Compound & Space group & Case & Method & Remark & Result \\
\hline
Sn$_{3}$Ge$_{3}$S$_{3}$Te$_{2}$Se & Cm & - & WC & doubtful: it includes the strain energy of another functional's geometry & mixing enthalpy with respect to R3m SnGeSTe and R3m SnGeSSe 1.598 meV atom⁻¹ \\
PdK$_{2}$H$_{6}$ & Fm$\bar{3}$m & with the lattice vectors of Rb$_{2}$PdH$_{6}$ & HSE06 & - & calculated lowest direct bandgap 4.656 eV \\
PdSnSeS2 & C2/m & - & AK13 & - & calculated E$_{gap}$ 1.53 eV \\
GeSi$_{10}$C & P3m1 & - & LDA & - & C44 60.89 GPa; polycrystalline Poisson's ratio ν (Hill average) 0.240; calculated Vickers hardness (empirical relation) 9.554 GPa; longitudinal sound velocity v$_{l}$ (polycrystalline) 8.145 km s⁻¹; polycrystalline transverse sound velocity 4.761 km s⁻¹; Θ$_{D}$ (elastic) 598.5 K \\